Computed values

## Li2HfZn3 [P4/mmm]
OFR2 results
calculated electronic band gap: 0.00 eV

## ordered ZnS0.25Te0.75 [Pmm2, #25]
hybrid DFT (HSE06) results
calculated smallest direct gap: 1.925 eV

## Ag2Pb2S3 [C2/m], on the lattice of Na2Pb2S3
evGW@r2SCAN results
calculated smallest direct gap: 1.712 eV

## Al6AsSb5 [Pmm2, #25]
DFT (PBEsol) results
compression modulus: 56 GPa